r2SCAN meta-GGA predicts that decohesion at a (111) layer of aluminum atoms substituting for rhodium in Rh (rhodium metal) (space group Fm-3m) (4.0 Al per nm² or 1 per 4 primitive cells of the plane, neutral cell, cut between atomic planes 2.19 Å apart, with Al on the relaxed surface after cleaving) has a QTAIM atomic charge q(Al) of 1.72 e, a nearest Al–Rh separation of 2.658 angstrom and a signed perpendicular distance Δz of Al above the outermost atom of the host of 0.02 angstrom.
PBE0-D3(BJ) predicts that gaseous [In(tBu)3]2 has a total dipole moment of 0.12 D, a highest occupied molecular orbital eigenvalue, ε<sub>HOMO</sub> of -5.93 eV, a theoretical HOMO–LUMO gap of 5.22 eV, a vibrational zero-point energy of 1896.9 kJ/mol, a S° at T = 298 K of 989 J/(mol K) and a strongest IR band position (harmonic) of 2981 1/cm.
DFT (PBEsol) predicts that the band of the C-H stretch of CH2 bonded to C and N (the higher in wavenumber of 2 such; 2 modes per cell) at the reacting site after the step Si-H* + Hf(NEtMe)4 → Si-Hf(NEtMe)3* + HNEtMe on Si(100)-(2×1), with one H on each dimer atom (1.2 nm² cell) (remark: not checked against measurements; the product may have lower forms; rough, from few k-points) has a total in-plane IR intensity per cell (both components added) of 20 km/mol.
r2SCAN meta-GGA gives an O atom (bonded to 1 In and 2 Ga; 3.49 Å from the defect) at an O vacancy holding one H (charge -1; as H on metal; the missing O was bonded to 1 In and 2 Zn; nearest metals Zn at 1.9 Å, In at 2.2 Å, Zn at 2.4 Å, Ga at 3.0 Å and Zn at 3.5 Å) in amorphous-phase InGaZnO<sub>4</sub> (remark: not checked against measurements; a learned potential made the glass; metals trap two of the electrons, and in HSE06 such forms are almost never as stable as charge +1; without the cell's charged background, about 0.2 eV higher per unit of positive charge; with the core hole its sign may differ) an initial-state ΔBE(O 1s) vs. the O mean in the defect-free film of -0.30 eV and an initial-state ΔBE(O 1s) vs. the same atom without the defect of -0.47 eV.
RPBE//rev-vdW-DF2 gives SiCl<sub>3</sub>OH adsorbed on the (110) facet of Mo<sub>3</sub>Si with Si as the terminating layer (remark: the same calculation in rev-vdW-DF2 missed its lab check) an adsorption energy (negative values indicate binding) of 0.25 eV and a ΔE<sub>form</sub> (ref. H<sub>2</sub>O(g), SiH<sub>4</sub>(g), HCl(g), H<sub>2</sub>(g)) of -2.58 eV.
HSE06 ΔSCF on r²SCAN+rVV10 geometries gives a surface Hf atom (bonded to 6 O, and to N of the adsorbate; 1.8 Å below the adsorbate-free surface's top heavy atom; one of 2 alike) beside reacted Zr(NMe2)4 (split into C6H18N3Zr (on Hf and O) and C2H7N (with H from the slab, with no bond to the surface)) on hydroxylated m-HfO<sub>2</sub>(-111) with terminal and bridging OH coverages of 2.3 and 2.3 nm⁻² (coverage 0.76 per nm²) (remark: its lab check passed, but had no case like this; its calibration, in a metal, may not carry over; other products may be lower; less sure for a transition metal in a compound) a Hf 4f7/2 core ionization energy (relative to the vacuum level of the surface with no adsorbate, calibrated using one experimental peak) of 21.28 eV.
RPBE//rev-vdW-DF2 predicts that C<sub>2</sub>H<sub>4</sub>* on Pt(111) (remark: the same calculation in rev-vdW-DF2 missed its lab check) has an adsorption energy (negative values indicate binding) of -0.72 eV and an E<sub>f</sub> (vs. CH<sub>4</sub>(g), H<sub>2</sub>(g)) of 1.71 eV.
ωB97X-D3(BJ) gives gaseous Fe(C2Me2)(CO)3 (name: (2-butyne)tricarbonyliron) a Hirshfeld charge on Fe of 0.02 e, a Hirshfeld charge on the 2-butyne ligand of -0.01 e, a least positive net Hirshfeld charge on one coordinated CO of -0.01 e and a highest sum of the C and O Hirshfeld charges within one carbonyl ligand of 0.00 e.
transition-state theory on HSE06-D3(BJ)//r²SCAN+rVV10 gives the reaction O-H* + HfCp2Me2 → O-Hf(C5H5)2Me* + CH4 (HfCp2Me2 = bis(cyclopentadienyl)dimethylhafnium) at a full inhibitor layer of bis(dimethylamino)dimethylsilane (bound by SiMe2(NMe2)2 + H* → SiC4H12N* + C2H7N; 2.1 per nm²), less one molecule per cell, on non-crystalline SiO<sub>2</sub> with 4.1 surface OH groups per square nanometer (1.45 nm² cell, gas at 10 Pa) (remark: not checked against measurements; one patch of a glass that a learned potential made; the reference layer relaxed to a lower form; the slab has a lower form; with estimated vibrations) an activation energy for reaction out of the adsorbed state from the Arrhenius equation at 250 °C of 0.80 eV, a log10(k/s⁻¹) from the adsorbed state at 250 °C of 4.7, a log10 of the rate constant of the reverse reaction in s⁻¹ at 250 °C of -9.7, a decadic logarithm of the rate constant for release of the gaseous product from the surface in s⁻¹ at 250 °C of 12.7 and a log10 of the reaction probability per surface collision at 250 °C of -5.2.
r²SCAN-D4//ωB97X-D3(BJ) gives the gas-phase dissociative electron attachment e⁻ + GeCl2(NMe2) → GeCl2 + NMe2⁻ (remark: not checked against measurements) an E<sub>th</sub> (thermochemical, 0 K) of 0.86 eV.
r²SCAN+rVV10 gives wurtzite GaN alloyed with Ca and Si at 4.17% and 4.17% of the cation sites, respectively (stress-free, one quasi-random Ga44Ca2Si2N48 cell, single domain) (remark: not checked against measurements) a stress-form piezoelectric constant (e33) of 0.81 C m⁻², a stress-form piezoelectric constant (e31) of -0.44 C m⁻², a stress-form piezoelectric constant (e15) of -0.33 C m⁻² and a clamped-film piezoelectric coefficient e<sub>31</sub>,f of -0.66 C m⁻².
PBE0-D3(BJ)//ωB97X-D3(BJ) predicts that the gas-phase ion-pair formation e⁻ + SiMe2I2 → SiMe2I⁺ + I⁻ + e⁻ (remark: not checked against measurements) has an E<sub>th</sub> (thermochemical, 0 K) of 6.96 eV.